Computed values

With r2SCAN ΔSCF, we obtain for a Zn atom (neighbours O at 1.83, 1.93 and 2.02 Å; nearest metal In at 3.19 Å; 2.32 Å from the defect) at an O vacancy (charge +2; the missing O was bonded to 2 In and 2 Zn; nearest metals Zn at 2.3 Å, In at 2.3 Å, In at 2.3 Å, Zn at 2.8 Å and Zn at 3.2 Å) in a-InGaZnO (In:Ga:Zn = 1:1:2) (remark: not checked against measurements; a learned potential made the glass; without the cell's charged background, about 0.2 eV higher per unit of positive charge) a core-electron binding energy shift ΔCEBE of Zn 2p from the Zn mean in the defect-free film of 0.89 eV.
Calculations on a Zn atom (neighbours O at 1.93, 1.94, 2.09 and 2.19 Å; nearest metal Zn at 2.80 Å; 3.3 Å from the defect) at an O vacancy (charge +2; the missing O was bonded to 4 Zn; nearest metals Zn at 2.0 Å, Zn at 2.2 Å, Zn at 2.6 Å, Zn at 2.9 Å and Zn at 3.3 Å) in amorphous oxide of Ga and Zn in the atomic ratio 1:5 with r2SCAN ΔSCF (remark: not checked against measurements; a learned potential made the glass; without the cell's charged background, about 0.2 eV higher per unit of positive charge) yield a core-electron binding energy shift ΔCEBE of Zn 2p from the Zn mean in the defect-free film of 0.63 eV.
With HSE06 ΔSCF on r2SCAN geometries, we obtain for a Zn atom (neighbours O at 1.95, 1.99 and 2.07 Å; H at 1.62 Å; nearest metal Zn at 2.95 Å; 1.62 Å from the defect) at an O vacancy holding two H (charge 0; as two H on metals; the missing O was bonded to 2 In and 2 Zn; nearest metals Zn at 1.9 Å, In at 2.4 Å, Zn at 2.6 Å, In at 2.8 Å and Zn at 3.0 Å) in amorphous oxide of In and Zn in the atomic ratio 1:2 (remark: not checked against measurements; a learned potential made the glass) a core-electron binding energy shift ΔCEBE of Zn 2p from the Zn mean in the defect-free film of 0.16 eV.
Calculations on a Zn atom (with a share of the trapped electrons; neighbours O at 1.93, 2.01 and 2.05 Å; nearest metal Ga at 2.50 Å; 2.74 Å from the defect) at interstitial H (charge -1; as a hydroxyl; nearest metals Zn at 2.4 Å, Zn at 2.4 Å, Zn at 2.6 Å, Zn at 2.7 Å and Zn at 3.2 Å) in amorphous oxide of Ga and Zn in the atomic ratio 1:1 with LAK ΔSCF on r2SCAN geometries (remark: not checked against measurements; a learned potential made the glass; metals trap two of the electrons; includes a lasting rearrangement of the glass; without the cell's charged background, about 0.2 eV higher per unit of positive charge) yield a core-electron binding energy shift ΔCEBE of Zn 2p from the Zn mean in the defect-free film of -0.46 eV.
Calculations on a Zn atom (neighbours O at 1.96, 2.00, 2.18 and 2.29 Å; H at 1.57 Å; nearest metal Ga at 2.94 Å; 1.57 Å from the defect) at interstitial H (charge -1; as H on metal; nearest metals Zn at 1.6 Å, In at 2.0 Å, In at 2.7 Å, Ga at 3.1 Å and In at 3.4 Å) in a-InGaZnO (In:Ga:Zn = 3:1:1) with LAK ΔSCF on r2SCAN geometries (remark: not checked against measurements; a learned potential made the glass; usually not the lowest form at this charge; without the cell's charged background, about 0.2 eV higher per unit of positive charge) yield a core-electron binding energy shift ΔCEBE of Zn 2p from the Zn mean in the defect-free film of 0.03 eV.
Calculations on a Zn atom (with a share of the trapped electrons; neighbours O at 2.00, 2.06 and 2.16 Å; nearest metal Zn at 2.53 Å; 6.23 Å from the defect) at interstitial H (charge -1; as a hydroxyl; nearest metals Ga at 2.5 Å, In at 2.7 Å, In at 3.0 Å, Ga at 3.1 Å and Zn at 3.1 Å) in a-InGaZnO (In:Ga:Zn = 1:2:1) with r2SCAN ΔSCF (remark: not checked against measurements; a learned potential made the glass; it may ionize in a larger cell; metals trap two of the electrons, and in HSE06 such forms are almost never as stable as charge +1; without the cell's charged background, about 0.2 eV higher per unit of positive charge) yield a core-electron binding energy shift ΔCEBE of Zn 2p from the Zn mean in the defect-free film of -0.44 eV.
With r2SCAN ΔSCF, we obtain for a Zn atom (neighbours O at 1.95, 1.98 and 2.03 Å; H at 1.63 Å; nearest metal Zn at 3.07 Å; 1.63 Å from the defect) at an O vacancy holding one H (charge -1; as H on metal; the missing O was bonded to 1 Ga and 3 Zn; nearest metals Zn at 1.8 Å, Zn at 1.9 Å, Ga at 2.3 Å, Zn at 2.4 Å and Zn at 3.3 Å) in amorphous Ga-Zn oxide (Ga:Zn = 1:2) (remark: not checked against measurements; a learned potential made the glass; metals trap two of the electrons, and in HSE06 such forms are almost never as stable as charge +1; includes a lasting rearrangement of the glass; without the cell's charged background, about 0.2 eV higher per unit of positive charge) a core-electron binding energy shift ΔCEBE of Zn 2p from the Zn mean in the defect-free film of -0.11 eV.
Calculations on a Zn atom (neighbours O at 1.92, 1.96 and 2.05 Å; H at 1.83 Å; nearest metal Ga at 2.61 Å; 1.83 Å from the defect) at an O vacancy holding one H (charge -1; as H on metal; the missing O was bonded to 1 In, 1 Ga and 2 Zn; nearest metals Zn at 1.9 Å, Zn at 2.0 Å, Ga at 2.2 Å, In at 2.2 Å and Ga at 3.4 Å) in a-InGaZnO (In:Ga:Zn = 1:4:1) with r2SCAN ΔSCF (remark: not checked against measurements; a learned potential made the glass; metals trap two of the electrons, and in HSE06 such forms are almost never as stable as charge +1; includes a lasting rearrangement of the glass; without the cell's charged background, about 0.2 eV higher per unit of positive charge) yield a core-electron binding energy shift ΔCEBE of Zn 2p from the Zn mean in the defect-free film of 0.28 eV.
Calculations on the nearest metal to an H on metal at interstitial H (charge -1) in amorphous In-Ga-Zn oxide (In:Ga:Zn = 5:1:6) with LAK ΔSCF on r2SCAN geometries (remark: not checked against measurements; a learned potential made the glass; without the cell's charged background, about 0.2 eV higher per unit of positive charge; some sites include a lasting rearrangement of the glass; most sites probably have a lower form) yield an average Zn 2p binding energy of the 14 sites bonded to 3 O and 1 H minus the average for Zn in the defect-free film of 0.11 eV and an average Zn 2p binding energy of the 4 sites bonded to 4 O and 1 H minus the average for Zn in the defect-free film of 0.03 eV.
With LAK ΔSCF on r2SCAN geometries, we obtain for a Zn atom (neighbours O at 1.94, 2.02 and 2.06 Å; H at 1.74 Å; nearest metal Zn at 2.75 Å; 1.74 Å from the defect) at an O vacancy holding one H (charge -1; as H on metal; the missing O was bonded to 1 In and 3 Zn; nearest metals Zn at 1.9 Å, Zn at 2.1 Å, Zn at 2.1 Å, In at 2.2 Å and Zn at 3.1 Å) in amorphous In-Zn oxide (In:Zn = 1:3) (remark: not checked against measurements; a learned potential made the glass; it may ionize in a larger cell; metals trap two of the electrons, and in HSE06 such forms are almost never as stable as charge +1; without the cell's charged background, about 0.2 eV higher per unit of positive charge) a core-electron binding energy shift ΔCEBE of Zn 2p from the Zn mean in the defect-free film of 0.08 eV.
Calculations on a germanium-on-zinc substitution in zinc-blende ZnSe (space group F-43m) (charge +2, atom: Zn with 4 Se at 2.42 to 2.57 Å, 4.1 Å from the defect) with r2SCAN ΔSCF (remark: such values missed their lab check, which had only other elements) yield a Zn 2p BE shift vs. pristine crystal of 0.75 eV, a Zn 2p initial-state CLS vs. defect-free bulk of 0.76 eV and a final-state term of the Zn 2p CLS (referenced to the defect-free bulk) of -0.01 eV.
With PBEsol ΔSCF on r2SCAN geometries, we obtain for a silicon-on-aluminum substitution neighboring a zinc-on-aluminum substitution in wurtzite aluminum nitride (space group P6_3mc) (charge 0, atom: Zn with 4 N at 2.00 to 2.08 Å, part of the defect) (remark: such values missed their lab check, which had only other elements) a Zn 2p core-level shift with respect to Zn_Al in the -1 charge state of 0.60 eV.
With HSE06 ΔSCF on r2SCAN geometries, we obtain for a Zn atom (neighbours O at 1.87, 2.00, 2.04 and 2.15 Å; nearest metal In at 3.11 Å; 2.43 Å from the defect) at interstitial H (charge +1; as a hydroxyl; nearest metals Zn at 2.4 Å, Zn at 2.5 Å, In at 2.6 Å, Ga at 2.6 Å and Ga at 2.8 Å) in a-InGaZnO (In:Ga:Zn = 4:1:1) (remark: not checked against measurements; a learned potential made the glass; without the cell's charged background, about 0.2 eV higher per unit of positive charge) a core-electron binding energy shift ΔCEBE of Zn 2p from the Zn mean in the defect-free film of 0.33 eV.
With r2SCAN ΔSCF, we obtain for a Zn atom (neighbours O at 1.98, 2.02, 2.05 and 2.36 Å; H at 1.72 Å; nearest metal Zn at 2.93 Å; 1.72 Å from the defect) at two interstitial H from a split H2 (charge 0; as one H on metal and a hydroxyl; the metals nearest to either H are Zn at 1.7 Å, Zn at 1.8 Å, Zn at 2.2 Å, In at 2.6 Å and In at 2.8 Å) in a-InGaZnO (In:Ga:Zn = 2:1:3) (remark: not checked against measurements; a learned potential made the glass) a core-electron binding energy shift ΔCEBE of Zn 2p from the Zn mean in the defect-free film of 0.12 eV.
Calculations on a Zn atom (with a share of the trapped electrons; neighbours O at 1.98, 2.04 and 2.09 Å; nearest metal Ga at 2.35 Å; 1.25 Å from the defect) at an O vacancy with one H 4.1 Å away (charge -1; as H on metal; the missing O was bonded to 2 Ga and 1 Zn; the metals nearest to the vacant site are Zn at 1.3 Å, Ga at 1.4 Å, Ga at 2.5 Å, Ga at 3.3 Å and Ga at 3.7 Å) in amorphous oxide of Ga and Zn in the atomic ratio 2:1 with r2SCAN ΔSCF (remark: not checked against measurements; a learned potential made the glass; metals trap two of the electrons; includes a lasting rearrangement of the glass; without the cell's charged background, about 0.2 eV higher per unit of positive charge) yield a core-electron binding energy shift ΔCEBE of Zn 2p from the Zn mean in the defect-free film of -0.66 eV.
Calculations on a sulfur vacancy defect neighboring a hydrogen interstitial in zinc-blende ZnS (space group F-43m) (charge +1, atom: Zn with 3 S at 2.25 Å, 2.9 Å from the defect) with PBEsol ΔSCF on r2SCAN geometries (remark: such values missed their lab check, which had only other elements) yield a Zn 2p BE shift vs. pristine crystal of 0.96 eV.
With r2SCAN ΔSCF, we obtain for a Zn atom (neighbours O at 1.92, 1.92 and 1.93 Å; H at 1.70 Å; nearest metal In at 2.97 Å; 1.7 Å from the defect) at interstitial H (charge -1; as H on metal; nearest metals Zn at 1.7 Å, In at 1.9 Å, In at 2.3 Å, In at 3.1 Å and In at 3.4 Å) in amorphous oxide of In and Zn in the atomic ratio 5:1 (remark: not checked against measurements; a learned potential made the glass; usually not the lowest form at this charge; without the cell's charged background, about 0.2 eV higher per unit of positive charge) a core-electron binding energy shift ΔCEBE of Zn 2p from the Zn mean in the defect-free film of -0.25 eV.
Calculations on a Zn atom (neighbours O at 1.89, 1.95 and 2.02 Å; H at 1.71 Å; nearest metal Zn at 2.86 Å; 1.71 Å from the defect) at interstitial H (charge -1; as H on metal; nearest metals Zn at 1.7 Å, Zn at 1.8 Å, Zn at 1.9 Å, Zn at 2.4 Å and Ga at 3.1 Å) in a-InGaZnO (In:Ga:Zn = 1:3:6) with r2SCAN ΔSCF (remark: not checked against measurements; a learned potential made the glass; usually not the lowest form at this charge; includes a lasting rearrangement of the glass; without the cell's charged background, about 0.2 eV higher per unit of positive charge) yield a core-electron binding energy shift ΔCEBE of Zn 2p from the Zn mean in the defect-free film of 0.22 eV.
Calculations on a tin-on-indium substitution neighboring a zinc-on-gallium substitution in CuAu-I ordered InGaAs2 (In and Ga in alternate (001) planes (the real alloy is mostly random), charge 0, atom: Zn with 4 As at 2.46 to 2.51 Å, part of the defect) with HSE06 ΔSCF on r2SCAN geometries (remark: such values missed their lab check, which had only other elements; one k-point can split like atoms by about 0.3 eV) yield a Zn 2p core-level shift with respect to Zn_Ga in the -1 charge state of 0.26 eV.